Relaxed structures from a DFT study of Mg on Si's site at the 90° Shockley partial in Si (Fd-3m)

They can include metastable forms and reference structures, such as a clean host or a free molecule. Learned potentials proposed many of the starting structures, and made any amorphous part.

The defect in the dipole's cell (MgSi575), relaxed in r2SCAN:
576
Lattice="18.8433 -18.9121 -0.0004 21.0148 18.9121 -0.0003 0 0 15.3992" pbc="T T T"
Si 16.452 -12.983 0.045
Si 23.08 -12.994 0.046
Si 18.669 -12.199 0.04
Si 25.254 -12.162 0.039
Si 11.939 -9.824 0.031
Si 18.641 -9.838 -0.001
Si 14.178 -9.033 0
Si 9.706 -5.779 0.048
Si 30.78 3.45 0.042
Si 30.741 5.848 0.037
Si 32.967 6.696 0.044
Si 26.257 9.064 0.004
Si 21.784 9.852 -0.001
Si 28.495 9.868 0.033
Si 15.155 12.171 0.025
Si 21.748 12.213 0.036
Si 17.329 12.999 0.033
Si 23.963 13.002 0.048
Si 21.001 -16.151 0.099
Si 16.545 -15.345 0.085
Si 7.474 -6.646 0.052
Si 9.695 -3.365 0.068
Si 31.71 -2.843 0.051
Si 5.059 -2.745 0.107
Si 35.343 2.769 0.095
Si 8.646 2.894 0.129
Si 4.335 3.567 0.101
Si 17.226 15.352 0.078
Si 23.862 15.362 0.088
Si 19.402 16.163 0.09
Si 31.226 -0.52 0.153
Si 37.919 -0.393 0.176
Si 2.468 0.404 0.188
Si 35.653 0.408 0.219
Si 4.728 -0.391 0.259
Si 9.089 0.617 0.534
Si 11.362 0.626 1.424
Si 15.758 -0.395 1.693
Si 24.763 0.385 1.705
Si 13.154 -3.468 1.826
Si 19.916 -3.54 1.832
Si 15.457 -2.739 1.822
Si 22.158 -2.736 1.826
Si 22.47 -0.391 1.753
Si 18.024 0.394 1.758
Si 18.297 2.744 1.819
Si 25.011 2.739 1.83
Si 11.777 2.907 1.785
Si 20.535 3.548 1.834
Si 27.311 3.476 1.841
Si 13.994 3.59 1.804
Si 14.055 5.927 1.843
Si 21.939 -9.855 1.922
Si 15.294 -9.834 1.929
Si 28.516 -9.804 1.868
Si 17.527 -9.053 1.919
Si 24.134 -9.057 1.915
Si 30.72 -6.798 1.856
Si 17.565 -6.689 1.878
Si 24.155 -6.718 1.881
Si 26.352 -5.954 1.867
Si 32.883 -5.956 1.936
Si 19.8 -5.899 1.872
Si 13.089 -5.847 1.88
Si 26.441 -3.629 1.856
Si 28.64 -2.983 1.862
Si 20.637 5.908 1.87
Si 27.349 5.863 1.881
Si 16.259 6.702 1.866
Si 22.87 6.7 1.883
Si 9.684 6.792 1.862
Si 16.277 9.047 1.901
Si 22.899 9.065 1.919
Si 11.901 9.799 1.861
Si 18.473 9.854 1.914
Si 25.129 9.853 1.932
Si 17.683 -16.142 2.015
Si 19.882 -15.352 2.015
Si 13.082 -13.007 1.979
Si 19.779 -12.997 1.971
Si 15.313 -12.206 1.965
Si 21.977 -12.207 1.965
Si 10.816 -9.012 1.958
Si 10.829 -6.609 1.961
Si 6.315 -5.88 1.982
Si 32.802 -3.611 1.984
Si 6.24 -3.509 2.018
Si 34.949 -2.767 2.001
Si 8.463 -2.645 2.029
Mg 29.313 -0.555 2.011
Si 31.922 2.688 2.016
Si 5.434 2.767 2.037
Si 34.161 3.529 2.012
Si 7.565 3.656 2.042
Si 7.506 5.987 1.97
Si 29.601 6.646 1.957
Si 29.611 9.049 1.959
Si 18.432 12.209 1.952
Si 25.103 12.224 1.966
Si 20.63 13.003 1.964
Si 20.521 15.359 2.006
Si 22.719 16.153 2.019
Si 1.392 -0.4 2.103
Si 34.495 -0.437 2.109
Si 38.993 0.41 2.092
Si 32.14 0.312 2.217
Si 5.799 0.421 2.207
Si 8.082 -0.31 2.393
Si 12.381 -0.303 3.42
Si 14.678 0.404 3.593
Si 27.78 0.501 3.634
Si 25.413 -2.742 3.749
Si 12.028 -2.643 3.742
Si 19.107 -0.399 3.685
Si 25.624 -0.38 3.718
Si 21.371 0.405 3.689
Si 15.005 2.746 3.721
Si 17.228 3.537 3.746
Si 10.776 3.754 3.736
Si 18.635 -9.844 3.85
Si 25.22 -9.84 3.844
Si 20.849 -9.053 3.842
Si 27.417 -9.071 3.801
Si 14.169 -9.041 3.85
Si 27.42 -6.756 3.787
Si 14.201 -6.661 3.81
Si 20.881 -6.694 3.805
Si 29.653 -6.131 3.811
Si 16.457 -5.899 3.798
Si 23.093 -5.893 3.797
Si 29.639 -3.85 3.761
Si 16.562 -3.536 3.753
Si 23.198 -3.535 3.767
Si 18.826 -2.749 3.753
Si 21.627 2.757 3.753
Si 28.334 2.756 3.848
Si 23.89 3.544 3.757
Si 17.328 5.894 3.784
Si 23.98 5.91 3.802
Si 10.78 6.058 3.774
Si 13.001 6.733 3.772
Si 19.542 6.698 3.798
Si 26.232 6.682 3.816
Si 12.999 9.052 3.79
Si 19.57 9.057 3.834
Si 15.19 9.844 3.823
Si 21.784 9.852 3.847
Si 20.999 -16.154 3.947
Si 16.54 -15.351 3.931
Si 16.448 -12.99 3.894
Si 23.077 -12.998 3.896
Si 18.664 -12.205 3.889
Si 25.251 -12.171 3.89
Si 11.929 -9.837 3.883
Si 7.473 -6.646 3.902
Si 9.705 -5.779 3.898
Si 9.696 -3.365 3.918
Si 35.338 2.76 3.939
Si 30.694 3.401 3.923
Si 30.708 5.815 3.899
Si 32.942 6.676 3.9
Si 26.255 9.063 3.851
Si 28.493 9.869 3.883
Si 15.148 12.184 3.857
Si 21.748 12.213 3.883
Si 17.325 13.003 3.878
Si 23.963 13.002 3.895
Si 17.217 15.357 3.924
Si 23.863 15.361 3.935
Si 19.395 16.162 3.93
Si 31.739 -2.912 3.955
Si 5.06 -2.746 3.955
Si 37.877 -0.398 3.994
Si 2.468 0.401 4.032
Si 35.586 0.392 4.028
Si 8.649 2.894 3.979
Si 4.333 3.563 3.951
Si 4.729 -0.392 4.106
Si 31.239 -0.635 4.308
Si 9.093 0.616 4.385
Si 28.972 -0.607 5.266
Si 11.366 0.625 5.276
Si 15.758 -0.396 5.543
Si 28.632 -2.909 5.62
Si 18.023 0.394 5.608
Si 24.585 0.424 5.635
Si 11.78 2.907 5.636
Si 28.52 -9.814 5.721
Si 30.747 -6.838 5.735
Si 17.558 -6.692 5.73
Si 24.16 -6.703 5.724
Si 19.789 -5.902 5.724
Si 26.365 -5.938 5.702
Si 13.088 -5.847 5.73
Si 26.422 -3.6 5.67
Si 13.154 -3.468 5.675
Si 19.897 -3.544 5.689
Si 15.457 -2.74 5.672
Si 22.128 -2.738 5.686
Si 22.359 -0.383 5.658
Si 18.296 2.744 5.668
Si 24.959 2.768 5.703
Si 20.534 3.548 5.682
Si 13.997 3.589 5.655
Si 27.238 3.574 5.749
Si 14.057 5.927 5.693
Si 20.636 5.908 5.719
Si 16.261 6.702 5.712
Si 22.868 6.701 5.731
Si 9.686 6.785 5.714
Si 16.278 9.049 5.744
Si 11.911 9.768 5.731
Si 13.086 -13.01 5.826
Si 19.78 -12.996 5.819
Si 15.313 -12.206 5.814
Si 21.979 -12.203 5.814
Si 15.292 -9.835 5.779
Si 21.943 -9.849 5.771
Si 17.524 -9.054 5.769
Si 10.814 -9.011 5.809
Si 24.139 -9.046 5.762
Si 10.829 -6.608 5.811
Si 32.91 -5.991 5.803
Si 6.314 -5.879 5.831
Si 27.319 5.929 5.776
Si 7.506 5.983 5.821
Si 29.59 6.653 5.816
Si 22.898 9.065 5.768
Si 29.609 9.053 5.812
Si 18.475 9.852 5.762
Si 25.128 9.854 5.782
Si 18.432 12.208 5.797
Si 25.102 12.224 5.815
Si 20.63 13.003 5.811
Si 20.52 15.36 5.85
Si 17.682 -16.143 5.86
Si 19.882 -15.352 5.862
Si 32.848 -3.658 5.859
Si 6.24 -3.509 5.868
Si 34.972 -2.762 5.864
Si 8.463 -2.645 5.879
Si 1.379 -0.402 5.938
Si 38.973 0.405 5.916
Si 31.943 2.675 5.859
Si 5.434 2.766 5.885
Si 34.169 3.529 5.855
Si 7.566 3.653 5.891
Si 22.718 16.153 5.863
Si 34.572 -0.417 6.005
Si 5.8 0.42 6.055
Si 8.082 -0.31 6.242
Si 32.285 0.325 6.153
Si 12.386 -0.303 7.273
Si 28.044 0.309 7.286
Si 14.687 0.402 7.449
Si 25.747 -0.396 7.474
Si 27.422 -9.059 7.646
Si 27.423 -6.739 7.629
Si 29.64 -6.058 7.622
Si 16.453 -5.9 7.65
Si 23.099 -5.89 7.644
Si 29.639 -3.749 7.574
Si 16.553 -3.538 7.607
Si 23.203 -3.533 7.609
Si 18.813 -2.75 7.611
Si 25.423 -2.742 7.585
Si 12.031 -2.642 7.593
Si 19.067 -0.397 7.561
Si 21.307 0.416 7.581
Si 15.008 2.745 7.572
Si 28.392 2.661 7.606
Si 21.604 2.766 7.618
Si 17.231 3.537 7.599
Si 23.861 3.564 7.628
Si 10.775 3.75 7.587
Si 17.329 5.895 7.635
Si 10.782 6.053 7.626
Si 13.005 6.718 7.629
Si 16.453 -12.985 7.743
Si 23.08 -12.995 7.744
Si 18.669 -12.2 7.738
Si 25.254 -12.164 7.738
Si 11.929 -9.838 7.731
Si 18.638 -9.841 7.698
Si 25.224 -9.831 7.69
Si 14.169 -9.042 7.7
Si 20.852 -9.05 7.691
Si 14.199 -6.662 7.66
Si 20.884 -6.691 7.652
Si 9.706 -5.777 7.748
Si 30.716 5.811 7.743
Si 23.966 5.926 7.664
Si 19.544 6.695 7.651
Si 26.209 6.723 7.693
Si 32.947 6.675 7.746
Si 13.01 9.033 7.652
Si 19.57 9.055 7.684
Si 26.245 9.092 7.719
Si 15.2 9.824 7.679
Si 21.785 9.849 7.699
Si 28.491 9.875 7.736
Si 15.171 12.157 7.717
Si 21.747 12.211 7.733
Si 17.339 12.998 7.731
Si 23.962 13 7.746
Si 21 -16.152 7.794
Si 16.55 -15.345 7.78
Si 7.473 -6.641 7.753
Si 9.697 -3.363 7.768
Si 31.769 -2.894 7.793
Si 5.058 -2.746 7.804
Si 35.353 2.764 7.787
Si 8.647 2.892 7.829
Si 30.72 3.394 7.755
Si 4.335 3.566 7.798
Si 17.24 15.352 7.775
Si 23.86 15.36 7.784
Si 19.413 16.162 7.784
Si 4.724 -0.392 7.949
Si 37.928 -0.393 7.858
Si 2.462 0.402 7.871
Si 35.669 0.405 7.897
Si 31.315 -0.614 8.16
Si 9.09 0.615 8.235
Si 29.068 -0.622 9.118
Si 11.362 0.624 9.126
Si 15.756 -0.396 9.41
Si 24.689 0.407 9.429
Si 26.372 -5.929 9.549
Si 26.437 -3.59 9.512
Si 13.153 -3.468 9.528
Si 19.906 -3.539 9.537
Si 28.652 -2.905 9.486
Si 15.456 -2.74 9.528
Si 22.142 -2.735 9.53
Si 22.427 -0.385 9.477
Si 18.02 0.395 9.488
Si 18.292 2.745 9.529
Si 24.98 2.755 9.536
Si 11.779 2.904 9.487
Si 27.278 3.495 9.54
Si 13.997 3.583 9.507
Si 14.06 5.918 9.548
Si 15.297 -9.831 9.628
Si 21.948 -9.844 9.62
Si 28.52 -9.806 9.567
Si 17.529 -9.05 9.619
Si 24.144 -9.04 9.611
Si 30.736 -6.795 9.554
Si 17.563 -6.688 9.579
Si 24.166 -6.696 9.572
Si 32.918 -5.996 9.643
Si 19.796 -5.898 9.573
Si 13.088 -5.848 9.581
Si 20.529 3.549 9.551
Si 20.633 5.909 9.58
Si 27.339 5.877 9.589
Si 16.262 6.698 9.566
Si 22.865 6.702 9.597
Si 9.686 6.79 9.561
Si 16.282 9.043 9.602
Si 22.895 9.067 9.627
Si 11.904 9.799 9.563
Si 18.477 9.85 9.614
Si 25.122 9.864 9.647
Si 17.693 -16.138 9.71
Si 19.89 -15.347 9.712
Si 13.094 -13.004 9.673
Si 19.786 -12.991 9.668
Si 15.321 -12.201 9.662
Si 21.983 -12.198 9.663
Si 10.815 -9.013 9.657
Si 10.828 -6.61 9.661
Si 6.312 -5.877 9.682
Si 32.867 -3.667 9.692
Si 6.238 -3.506 9.718
Si 34.988 -2.761 9.706
Si 8.462 -2.644 9.729
Si 31.963 2.674 9.701
Si 5.432 2.768 9.735
Si 34.183 3.536 9.701
Si 7.564 3.656 9.74
Si 7.506 5.987 9.669
Si 29.595 6.647 9.655
Si 29.609 9.05 9.658
Si 18.439 12.205 9.651
Si 25.098 12.232 9.674
Si 20.635 13.002 9.664
Si 20.527 15.358 9.705
Si 22.723 16.154 9.717
Si 1.403 -0.398 9.793
Si 34.628 -0.41 9.849
Si 39.012 0.413 9.774
Si 5.792 0.421 9.903
Si 32.357 0.33 9.989
Si 8.076 -0.309 10.091
Si 12.376 -0.305 11.124
Si 28.064 0.333 11.083
Si 25.787 -0.396 11.32
Si 14.671 0.402 11.302
Si 29.661 -3.757 11.432
Si 25.437 -2.74 11.431
Si 12.026 -2.644 11.444
Si 19.129 -0.399 11.415
Si 21.408 0.4 11.438
Si 15.003 2.743 11.427
Si 28.411 2.668 11.448
Si 10.773 3.753 11.436
Si 18.643 -9.836 11.548
Si 25.226 -9.828 11.54
Si 27.424 -9.056 11.494
Si 14.174 -9.038 11.549
Si 20.857 -9.046 11.54
Si 14.204 -6.658 11.51
Si 20.891 -6.687 11.501
Si 27.428 -6.736 11.475
Si 29.647 -6.063 11.471
Si 16.46 -5.896 11.5
Si 23.106 -5.885 11.493
Si 16.565 -3.534 11.458
Si 23.214 -3.528 11.455
Si 18.832 -2.748 11.463
Si 21.632 2.755 11.469
Si 17.224 3.539 11.454
Si 23.897 3.533 11.483
Si 17.326 5.895 11.49
Si 23.982 5.902 11.515
Si 10.78 6.058 11.475
Si 13 6.731 11.471
Si 19.539 6.7 11.505
Si 26.235 6.672 11.528
Si 13.001 9.05 11.489
Si 19.569 9.059 11.539
Si 15.196 9.831 11.53
Si 21 -16.15 11.648
Si 16.561 -15.339 11.628
Si 16.46 -12.979 11.592
Si 23.08 -12.993 11.595
Si 18.675 -12.196 11.587
Si 25.254 -12.162 11.588
Si 11.933 -9.834 11.58
Si 7.471 -6.644 11.601
Si 9.704 -5.779 11.597
Si 9.693 -3.365 11.618
Si 31.799 -2.912 11.624
Si 35.368 2.771 11.632
Si 30.735 3.407 11.59
Si 30.723 5.819 11.586
Si 32.954 6.681 11.593
Si 26.257 9.059 11.56
Si 21.783 9.854 11.553
Si 28.492 9.87 11.583
Si 15.164 12.166 11.572
Si 21.748 12.215 11.588
Si 17.337 12.997 11.58
Si 23.961 13.008 11.602
Si 17.235 15.349 11.626
Si 23.861 15.366 11.64
Si 19.411 16.161 11.636
Si 5.059 -2.744 11.657
Si 37.956 -0.391 11.707
Si 2.466 0.404 11.734
Si 35.712 0.415 11.739
Si 8.645 2.895 11.678
Si 4.335 3.567 11.65
Si 4.726 -0.39 11.807
Si 31.387 -0.624 11.953
Si 9.085 0.617 12.084
Si 29.153 -0.635 12.857
Si 11.357 0.626 12.976
Si 15.758 -0.397 13.247
Si 28.661 -2.897 13.332
Si 18.025 0.394 13.315
Si 11.775 2.906 13.336
Si 28.518 -9.803 13.418
Si 30.732 -6.804 13.408
Si 17.57 -6.683 13.429
Si 24.171 -6.694 13.422
Si 19.806 -5.895 13.424
Si 26.378 -5.927 13.397
Si 13.089 -5.847 13.43
Si 26.447 -3.588 13.357
Si 13.154 -3.468 13.376
Si 19.926 -3.535 13.39
Si 15.457 -2.74 13.374
Si 22.172 -2.735 13.39
Si 22.526 -0.394 13.363
Si 24.851 0.375 13.352
Si 18.298 2.744 13.373
Si 25.019 2.734 13.405
Si 20.536 3.548 13.39
Si 27.313 3.464 13.41
Si 13.991 3.591 13.355
Si 14.053 5.929 13.393
Si 20.636 5.908 13.423
Si 16.258 6.703 13.418
Si 22.87 6.699 13.437
Si 9.684 6.793 13.411
Si 11.904 9.795 13.412
Si 13.104 -12.989 13.522
Si 19.784 -12.991 13.52
Si 15.329 -12.192 13.511
Si 21.983 -12.198 13.514
Si 15.302 -9.823 13.478
Si 21.949 -9.843 13.47
Si 10.817 -9.012 13.506
Si 17.534 -9.045 13.468
Si 24.145 -9.038 13.461
Si 10.829 -6.609 13.509
Si 32.907 -5.988 13.501
Si 6.314 -5.879 13.532
Si 31.984 2.715 13.533
Si 34.202 3.555 13.545
Si 27.356 5.857 13.451
Si 7.506 5.988 13.519
Si 29.604 6.65 13.504
Si 16.277 9.048 13.454
Si 22.899 9.064 13.471
Si 29.611 9.051 13.506
Si 18.473 9.853 13.466
Si 25.129 9.853 13.485
Si 18.433 12.208 13.504
Si 25.102 12.224 13.518
Si 20.63 13.005 13.517
Si 17.686 -16.138 13.566
Si 19.886 -15.348 13.565
Si 32.84 -3.655 13.559
Si 6.239 -3.508 13.569
Si 34.974 -2.768 13.557
Si 8.462 -2.645 13.579
Si 38.997 0.412 13.644
Si 5.434 2.768 13.586
Si 7.564 3.657 13.591
Si 20.522 15.362 13.558
Si 22.72 16.157 13.571
Si 1.394 -0.396 13.655
Si 34.671 -0.413 13.677
Si 5.796 0.422 13.757
Si 32.431 0.383 13.755
Si 8.078 -0.31 13.943
Si 28.546 0.293 14.941
Si 12.38 -0.303 14.97
Si 14.677 0.404 15.144
Si 19.11 -0.399 15.242
Si 21.375 0.404 15.249
Si 27.42 -9.051 15.345
Si 27.419 -6.73 15.334
Si 29.638 -6.054 15.313
Si 16.461 -5.895 15.348
Si 23.116 -5.887 15.348
Si 29.601 -3.751 15.313
Si 16.564 -3.534 15.304
Si 23.245 -3.527 15.314
Si 25.489 -2.757 15.309
Si 18.828 -2.748 15.305
Si 12.028 -2.643 15.292
Si 26.045 -0.447 15.253
Si 15.004 2.747 15.271
Si 28.51 2.661 15.316
Si 21.631 2.757 15.309
Si 17.227 3.538 15.298
Si 23.896 3.542 15.32
Si 10.773 3.754 15.286
Si 17.327 5.895 15.336
Si 10.778 6.058 15.324
Si 12.999 6.731 15.322
Si 13 9.05 15.34
Si 25.224 -9.829 15.391
Si 20.857 -9.047 15.391
Si 14.206 -6.655 15.359
Si 20.897 -6.686 15.352
Si 23.981 5.908 15.356
Si 19.542 6.699 15.35
Si 26.232 6.682 15.368
Si 19.569 9.058 15.386
Si 15.192 9.835 15.382
